ScVAu$_{4}$ (space group P4/mmm); DFT-r2SCAN; cell parameter a: 3.481 Å; c lattice constant: 8.653 Å; ρ: 14.00 g/cc; mean NN distance: 2.817 Å; smallest interatomic separation: 2.754 Å
CuAgB$_{2}$Se$_{4}$ (space group I-4); DFT-r2SCAN; G$_{Hill}$: 34.42 GPa; Young's modulus E in the Hill approximation: 91.37 GPa; Voigt-Reuss-Hill Poisson ratio ν$_{VRH}$: 0.327; longitudinal sound velocity v$_{l}$ (polycrystalline): 4.788 km/s; polycrystalline shear wave velocity: 2.426 km/s; Debye temperature (elastic): 308.6 K
MgCd$_{2}$Zn$_{3}$Te$_{6}$ (space group Pmm2), Va$_\text{Zn}^{0}$ center (site 3 of 3), 24-atom cell, from the pure elements; PET-OMat-S (machine-learned potential); defect formation enthalpy ΔH$_{f}$: 2.37 eV
Ti$_{2}$Co (space group Fd-3m); MS1; DOS within ~0.4 eV of E$_{F}$: 1.089 states/eV per atom
Cd$_{6}$S$_{2}$Se$_{3}$Te (space group P31m), (10-10) surface, 19.3 Å film; DFT-PBEsol; ionization potential (IP): 5.69 eV
Ga$_{3}$VO$_{7}$ (space group R3m); DFT-HSE06; calculated largest energy gap near the Fermi level: 4.950 eV; calculated E$_{gap}$ (HOMO-LUMO): 4.950 eV
VRh$_{3}$ (space group P6$_{3}$/mmc), (0001) surface, 8.5 Å film; DFT-r2SCAN; workfunction: 5.06 eV
ScCoBN (space group P4/nmm); mBEEF; DOS within ~0.4 eV of E$_{F}$: 0.316 states/eV per atom
AcOBr (space group P4/nmm), Va$_\text{Br}^{0}$ center, 24-atom cell; mTASK; net spin magnetic moment per cell: 0.999 Bohr magnetons; largest atomic spin magnetic moment: 0.031 Bohr magnetons
LiCN$_{4}$H$_{2}$O (space group P-1); HSE06+D3; cell parameter a: 3.365 Å; b: 7.309 Å; c lattice constant: 7.417 Å; ρ: 1.732 g/cc; mean NN distance: 1.282 Å; mean interlayer spacing ⟨d⟩: 7.354 Å
TiFe2In (space group P4/mmm), (110) surface, 6.4 Å film; DFT-PBEsol (remark: doubtful); surface energy per unit area: 1.81 J/m^2
BeZn$_{4}$S$_{5}$ (space group R3m), (11-20) surface, 3.7 Å film; HISS (remark: doubtful: it includes the strain energy of another functional's geometry); surface energy per unit area: 0.38 J/m^2
LuScZrO5 (space group Cmc21), neutral Sc vacancy, 32-atom cell, from the pure elements; r2SCAN+D3(BJ) (remark: doubtful: it includes the strain energy of another functional's geometry); defect formation enthalpy ΔH$_{f}$: 14.69 eV
PbSe (space group Immm); DFT-HSE06; calculated bandgap: 0.79 eV; vs lab value: PbSe (phase not stated): band gap = 0.27 eV (bulk)
Ti$_{5}$Se$_{4}$ (space group I4/m), Ru$_\text{Ti}$ center (7-fold site), 1 in 15; r2SCAN+rVV10; DOS within ~0.4 eV of E$_{F}$: 0.669 states/eV per atom
La$_{2}$YO$_{3}$ (space group P-3m1), Va$_\text{La}^{0}$ center, 24-atom cell, from the pure elements; MACE-MPA-0 (machine-learned potential); defect formation enthalpy ΔH$_{f}$: 1.95 eV
Co$_{8}$Si (space group I4/mmm), Zn$_\text{Co}$ center (next to 11 Co and 1 Si), 1 in 24; PET-OMat-S (machine-learned potential); substitution energy: 0.21 eV
AuInTe$_{2}$ (space group I-42m), (001) surface, 6.9 Å film; DFT (LDA); ionization potential (IP): 5.95 eV
Co$_{2}$N (space group Pnnm), (100) surface, 4.2 Å film; WC (remark: doubtful: the average over energy may be far from the value at the Fermi level itself, and can even change the other way); DOS within ~0.2 eV of E$_{F}$: 1.223 states/eV per atom
Ba$_{3}$Ru$_{2}$BiO$_{9}$ (space group P-3m1), Va$_\text{Ru}^{0}$ center, 30-atom cell; DFT-r2SCAN; average outward displacement of the defect's nearest neighbors: 0.247 Å; greatest distance moved by any host atom: 0.325 Å
MoPt4 (space group I4/mmm), (110) surface, 7.7 Å film; LDA (VWN); DOS within ~0.2 eV of E$_{F}$: 1.148 states/eV per atom
Ru$_{2}$NiAg (space group Cmmm), In$_\text{Ag}$ center, 1 in 9; r2SCAN+rVV10; substitution energy: -0.84 eV
AgZn$_{2}$BO$_{4}$ (space group I-42m), (100) surface, 9.5 Å film; DFT-PBEsol; ionization potential (IP): 6.46 eV
fluorite CeO$_{2}$, Ge$_\text{O}$ center, 6.25% Ge; DFT-PBEsol; calculated largest energy gap near the Fermi level: 1.542 eV; calculated E$_{gap}$ (HOMO-LUMO): 0.182 eV; vs lab value: undoped CeO2 (Fm-3m): band gap = 3.2 eV (bulk)